Calculated properties

α-cristobalite SiO2(101) with 4.9 single silanols per nm², O atom (in C5H14OSbSiTe; bonded to C and Sb; accepting an H bond from O) of the adsorbed product of the step O-Sb(OEt)2* + Te(SiMe3)2 → O-Sb(OEt)(Te(SiMe3))* + SiMe3(OEt) (earlier: Sb(OEt)3 binds at O-H and loses OEt as EtOH), coverage 0.61 per nm² by r2SCAN on r2SCAN+rVV10 geometries (remark: the product may have lower forms; less sure, as electrons probably drifted into a level that the hole pulls down) => q_Bader(O) with the core hole (hole charge included) -0.71 e, ΔN_Bader of the adsorbate (core-hole state minus ground state, overestimates charge transfer) 0.13
β-Si3N4(0001) with 6.0 × 10¹⁴ NH2/cm² and 6.0 × 10¹⁴ NH/cm², etch step (*N)2(*NH)Si(CH3) + HF(g) + H2O(g) → (*N)2SiF(CH3)···*NH2 + H2O(g) (HF adding across the Si-N back bond (to *NH), with H2O as the proton's relay), simulation cell of 1.50 nm² by HSE06-D3(BJ)//r2SCAN+rVV10 with a ωB97M-V cluster correction (remark: not checked against measurements; a proton is already shared or passed in the adsorbed state) => co-adsorption energy of the two reactant molecules (negative if bound) -1.20 eV
clean (001)-oriented C54 TiSi2 surface, Si atom (bonded to O and 3 C) of intact adsorbed SiMe3(OMe), surface coverage 0.64 nm⁻² by r2SCAN ΔSCF on r2SCAN+rVV10 geometries (remark: not checked against measurements; the thin slab distorts; the surface is metastable, as it has a lower form; at best metastable, as a reacted form is lower; a bond of the surface opens; the hole is probably overscreened in this small cell) => core-level Si 2p3/2 binding-energy shift (relative to Si bonded to O and 3 C in gaseous SiMe3(OMe), after adding the adsorbate-free surface's work function) -0.24 eV, final-state (screening) part of the Si 2p3/2 shift (relative to Si bonded to O and 3 C in gaseous SiMe3(OMe), after adding the adsorbate-free surface's work function) -1.60 eV
cubic Y2O3 [Ia-3, cubic], vacancy–zirconium complex (VO–ZrY), charge -1, on the Y site with 6 O at 2.25 to 2.33 Å, atom: Zr with 5 O at 2.09 to 2.39 Å, part of the defect by r²SCAN (remark: the ground state's spin is unsure; the vacancy's electrons may be shared out unevenly) => ground-state partial charge on zirconium from Bader analysis 1.60 e
amorphous multicomponent oxide with In, Ga and Zn cations in a mole ratio of 3:1:1, In atom (neighbours O at 2.08, 2.08, 2.10, 2.18 and 2.34 Å; nearest metal Zn at 3.13 Å; 4.15 Å from the defect) at an O vacancy holding one H (charge 0; as H on metal; the missing O was bonded to 2 In and 2 Zn; nearest metals Zn at 1.8 Å, In at 2.1 Å, Zn at 2.5 Å, In at 2.5 Å and Zn at 3.7 Å) by r²SCAN (remark: not checked against measurements; a learned potential made the glass; it may ionize in a larger cell; this method's Ga and In couplings were 30 to 70% too small in two measured radicals; the isotropic part lacks core polarization; this form is never the stable one in HSE06) => ¹¹⁵In hyperfine tensor average (Axx + Ayy + Azz)/3 137 MHz, ¹¹⁵In hyperfine interaction along the principal axis of weakest coupling 135 MHz, intermediate-magnitude principal value of the ¹¹⁵In hyperfine tensor 135 MHz, ¹¹⁵In hyperfine coupling tensor principal component (largest in magnitude) 140 MHz
cubic Sc2O3 [Ia-3, cubic], fluorine–fluorine complex (FO–FO), ground-state structure at each charge state q by DD-r2SCAN (remark: the pair may not be bound; not checked against measurements) => relaxation volume at charge +2, Fermi level at the top of the valence band 2.8 Å³, relaxation volume at charge +2, Fermi level at the bottom of the conduction band 5.4 Å³, lowest (most negative or least positive) strain derivative of the formation energy among defect orientations, (001) biaxial tension, charge state +2, Fermi level at the valence band maximum -45 meV/%, maximum dE_f/dε over defect orientations for biaxial tensile strain in the (001) plane, q = +2, EF at the VBM -30 meV/%, strain derivative of the defect formation energy for uniaxial stress along [110] (tensile strain positive), charge state +2, EF at the VBM, minimum over defect orientations -24 meV/%, maximum strain derivative of the defect formation energy over orientations, uniaxial tension along [110], charge state +2, Fermi level at the VBM -3 meV/%
ordered Mg0.5Zn0.5O [Pmc21, orthorhombic], phosphorus atom occupying a zinc lattice site (PZn), ordered phase of the alloy by DD-RSH-CAM (remark: this charge state isn't settled) => nearest-neighbour P–O distance, charge state +3 1.54 Å, distance of the P atom from the lattice site, charge +3 0.05 Å, nearest-neighbour P–O distance, charge state +2 1.54 Å, distance of the P atom from the lattice site, charge +2 0.07 Å, nearest-neighbour P–O distance, charge state +1 1.62 Å, distance of the P atom from the lattice site, charge +1 0.13 Å
ScAl [Pm-3m, cubic], magnesium diffusing by the vacancy mechanism, substitutional on the Sc site, paired with V_Sc by PBEsol on r2SCAN geometries (remark: the same calculation in r2SCAN missed its lab check; the whole cell distorts, so it may depend on the cell's size; an upper bound) => activation energy of diffusion at a fixed vacancy concentration 1.61 eV
dissociation of adsorbed CH3CHCH into CH2CHCH* and H* on Si-terminated Mo5Si3(110) by RPBE//rev-vdW-DF2 (remark: not checked against measurements) => ΔEr (each adsorbed species calculated separately) 0.10 eV
third transition state in the aqueous cleavage of the Si-N bond of SiCl(OH)2-NHSiH3 (a cluster model of nitride with leftover Cl) by F⁻, 3 further explicit waters, etchant at 1 mol/L, associative path; at this point: Si-N breaks by ωB97M-V/SMD//B3LYP-D4 => Wiberg bond index of the Si–N bond to the leaving group 0.21, intrinsic atomic orbital partial charge on the central silicon atom 1.79 e, charge of the departing N atom in the intrinsic atomic orbital basis -0.99 e
a-In-Zn-O (cation ratio In:Zn = 1:5), Zn atom (bonded to 5 O; to 4 O without the defect; 3.97 Å from the defect) at an O vacancy (charge +2; the missing O was bonded to 2 In and 2 Zn; nearest metals Zn at 2.3 Å, Zn at 2.4 Å, In at 2.4 Å, In at 2.7 Å and Zn at 2.9 Å) by r²SCAN (remark: not checked against measurements; a learned potential made the glass; without the cell's charged background, about 0.2 eV higher per unit of positive charge; with the core hole its sign may differ) => Zn 1s binding energy shift in the initial-state approximation, relative to the Zn mean in the pristine film 0.48 eV, ΔEB(Zn 1s, initial state) with respect to the same site in the defect-free cell -0.01 eV
As dangling bond (back-bonds to one As, one Ga and one In) near Al2O3 on In0.5Ga0.5As(001) with an As-terminated surface, 1.3 Å into the In0.5Ga0.5As from interface 1, the upper As-terminated (001) face of In0.5Ga0.5As against Al2O3, total charge 0, reaction: among the atoms of As• + HCl, a step that breaks Al-O and Cl-H and forms As-H, Al-Cl, O-Al, O-Al, Al-O and Al-Cl by r²SCAN (remark: one path at one site in one model; a more direct path may be much lower; may include a change elsewhere in the stack; not checked against measurements) => reverse barrier 2.12 eV
Ga2O3 (amorphous), O atom (bonded to 3 Ga; 2.95 Å from the defect) at an O vacancy holding one H (charge +1; as H on metal; the missing O was bonded to 3 Ga; nearest metals Ga at 1.7 Å, Ga at 2.1 Å, Ga at 2.3 Å, Ga at 3.3 Å and Ga at 3.3 Å) by LAK on r2SCAN geometries (remark: such values missed their lab check; a learned potential made the glass) => ¹⁷O NMR quadrupolar coupling parameter C_Q 5.66 MHz
GaAs [F-43m, cubic], Ga-site Ti at the Ga core of the 90° Lomer dislocation, Burgers vector 1/2⟨110⟩, line along ⟨110⟩, glide plane (001), core structure: 5/7 ring, one defect per 16.0 Å of line by HSE06 on r2SCAN geometries (remark: the same calculation in r2SCAN missed its lab check in Si; may be much too strong, as the cell's other dislocations add to the shear; the crystal between the cell's cores is strongly sheared) => Eb to the dislocation (q = 0, Eb > 0 attractive) 0.53 eV, Eb to the dislocation (q = +1, Eb > 0 attractive) 0.72 eV
bare α-Al2O3 (0001) substrate, surface Al atom (bonded to 3 O, and to Cl of the adsorbate; 0.7 Å above the adsorbate-free surface's top heavy atom) beside intact adsorbed WOCl4, surface coverage 0.73 nm⁻² by r2SCAN+rVV10 (remark: partly dissociated, with a bond stretched by over 18%; at best metastable, as a reacted form is lower; a bond of the surface opens) => shortest Al-O bond distance 1.70 Å, maximum Al–O bond length 1.88 Å, surface–adsorbate Al–Cl bond length 2.21 Å
MgO [Fm-3m], Fe on Mg's site, net spin 5 μB at charge +1 and 4 μB at charge 0 by r²SCAN (remark: the carrier changes its orbital on the way; from an extrapolated curve; such barriers missed their lab check, and real ones can be far lower) => classical barrier to electron trapping by the defect in charge state +1, from configuration-coordinate curves 0.90 eV
Si0.5Ge0.5(100)-(2×1), with one Cl on each dimer atom, etch step (*Ge)(*Si)GeCl2 + Cl(g) → (*Ge)GeCl3 + *Si• (Cl• breaking the Ge-Si back bond, from the Ge side; once the site has reacted with 1 Cl2), at a site where one Ge atom starts bonded to Cl at 2.18, Cl at 2.27, Si at 2.44, Ge at 2.53 Å, 1.22 nm² cell by HSE06-D3(BJ)//r2SCAN+rVV10 with a ωB97M-V cluster correction (remark: not checked against measurements; includes the strain of a crowded layer; one random arrangement of the alloy; the path was followed in a higher electronic state; without the halogen atom's spin-orbit coupling) => reaction energy relative to the separated reactants -2.14 eV
HfO2 [Pca21], C on O's site next to C on O's site, charge 0, at a 4-fold site of O, C1 symmetry, local vibrational mode: the 2nd highest of 2, mainly a stretch of Hf-C by HSE06 at r2SCAN's lattice (remark: its lab check passed, but had no case like this; may lie within the host's longitudinal optical band) => harmonic frequency ω 799 cm^-1
aqueous conversion of [Hf(C5H7NO4)(OH)2(H2O)2] (distorted pentagonal bipyramidal, singlet, ligand bound by 1 amine N and 2 carboxyl O) to [Hf(C5H8NO4)(OH)3(H2O)] (octahedral, singlet, ligand bound by 2 carboxyl O, protonated at amine N), balanced by liquid water; ligand, in any protonation state: L-glutamate by PBE0-D3(BJ)/SMD//B3LYP-D4 with no outer waters (remark: not checked against measurements) => ΔG° at 25 °C 2.1 kJ/mol
bixbyite In2O3 [Ia-3, cubic], vacancy–zirconium complex (VIn–ZrIn), charge -1, spin 1/2, on the In site with 6 O at a mean 2.18 Å and the In site with 6 O at a mean 2.19 Å, about C1 symmetry, nucleus: Zr with 6 O at 1.97 to 2.26 Å, part of the defect, 5.37 Å from the atom with the most spin by PBEsol on HSE06 geometries (remark: this charge is never the stable one; the isotropic part lacks core polarization) => Zr-91 spin-dipolar hyperfine constant A_dip (A∥ = A_iso + 2A_dip) -0.03 MHz
reaction MoCp2Cl2* → MoCp2Cl* + Cl* on Mo(110) precovered with 3.4 C2H5 per nm², in-plane cell area 1.75 nm² by rev-vdW-DF2 => Mo-Cl bond length in the transition state (breaking bond) 3.12 Å, magnitude of the imaginary frequency at the transition state in the rigid-slab approximation 26 cm^-1, Q_ads^TS (Bader, net) -1.75 e, zero-point energy correction to the forward activation energy 0.00 eV
intermediate species in the vapor-phase ligand exchange of Rh(CH2CHCH2)3 with TiCl4 producing Rh(CH2CHCH2)2Cl and Ti(CH2CHCH2)Cl3, S = 0, new bonds formed and old bonds not yet broken by ωB97M-V//ωB97X-D3(BJ) (remark: not checked against measurements) => enthalpy at 298 K with respect to the infinitely separated reactants -7.7 kJ/mol
extra La atom in porous organosilicate glass (SiCOH) with two methyl groups to three Si, charge state +2, averaged over the lowest-energy site in each cell by r²SCAN (remark: the glass is a bond-switching model) => Bader charge of La 1.68 e, total magnetisation 1 μB
bilayer of GaSe-type Ga2SSe (Se-Ga-Ga-S from the bottom) on GaS midway between AbbA BccB and AbbA CaaC stacking, stacking listed bottom to top, anions in uppercase, layers strained to a common in-plane lattice constant by rev-vdW-DF2 (remark: not checked against measurements; sensitive to the choice of valence shells) => stacking energy relative to AbbA BccB 11.20 meV per unit cell, spacing of the atomic planes bounding the van der Waals gap 3.300 Å
zinc blende AlN with Sr on 8.33% of the cation sites and Ge on 8.33% of the cation sites, stress-free, one quasi-random Al40Sr4Ge4N48 cell by r2SCAN+rVV10 => average volume per cation 22.22 Å³
NbP [I41md, tetragonal], unsupported (112) film with a thickness of 0.66 nm, made, 6 atomic layers thick, different top and bottom surfaces, ordered adsorption of O (3.4 atoms/nm²) on the Nb-terminated top only, conduction along [1-10] at 300 K by PBEsol on rescaled r2SCAN geometries (remark: not checked against measurements) => ballistic conductance per unit width at E − EF = -0.2 eV 1.96 G₀/nm, ballistic conductance per unit width at E − EF = -0.1 eV 1.93 G₀/nm, ballistic conductance per unit width at E − EF = +0.1 eV 2.09 G₀/nm, ballistic conductance per unit width at E − EF = +0.2 eV 2.70 G₀/nm
Ge, manganese at an interstitial site (Mn_i), at the measured lattice, charge +1, spin 2, about C3v symmetry, nucleus: Ge with 4 Ge at 2.44 to 2.45 Å, 6.32 Å from the atom with the most spin, mean of 6 alike by PBEsol on HSE06 geometries (remark: the isotropic part lacks core polarization) => isotropic ⁷³Ge hyperfine constant 1.91 MHz, anisotropic ⁷³Ge hyperfine coupling constant b (A∥ = a + 2b) -0.06 MHz
InSb(110) clean surface, reaction Zn(C2H5)2(g) → ZnC2H5* + C2H5* (dissociative adsorption; ZnC2H5 goes to the Sb atom and C2H5 to the In atom) at two bonded surface atoms (bare In and bare Sb), A = 1.80 nm² per surface cell by r2SCAN+rVV10 (remark: not checked against measurements) => reactant adsorption energy (negative if bound) -0.92 eV, reaction energy from separated reactants to product -1.03 eV
reaction Ni(dmap)2* → Ni(CH3N(CH3)CHCH(CH3)O)(dmap)* + H* on Ni/Si-terminated NiSi(111) precovered with 7.8 Ni per nm², 1.54 nm² cell, dmap: 1-dimethylamino-2-propoxide by harmonic transition-state theory on r2SCAN+rVV10//rev-vdW-DF2 (remark: the same calculation in rev-vdW-DF2 missed its lab check on clean surfaces' barriers; may be too fast, as any rise to the separated fragments isn't counted) => log10 of the rate constant of the forward reaction in s⁻¹ at 200 °C -1.1, log10 of the rate constant of the forward reaction in s⁻¹ at 300 °C 1.4, log10 of the rate constant of the forward reaction in s⁻¹ at 400 °C 3.1, log10 of the probability of reaction per surface impingement from the gas at 300 °C 0.0
BN [F-43m, cubic], hydrogen–hydrogen complex (H_i–H_i), charge 0, C3v symmetry, local vibrational mode: the 2nd highest of 3, mainly a stretch of B-H by RPBE at r2SCAN's lattice => harmonic frequency ω 3180 cm^-1
C(100)-(2×1):F diamond with one F per dimer C, etch step (*C)2(*CF)CF + HF(g) → (*C)2CF2 + *CHF (HF breaking the C-C dimer bond), simulation cell of 1.01 nm² by rev-vdW-DF2//r2SCAN+rVV10 (remark: not checked against measurements) => E_ads of the reactant (negative if bound) -0.08 eV, product energy relative to the separated reactants 5.61 eV
one F atom on free-standing graphene with a four-atom hole (one C and its three neighbours) whose 6 rim atoms each carry one H, where it lands by HSE06-D3(BJ) on r2SCAN+rVV10 geometries => total magnetization 1 μB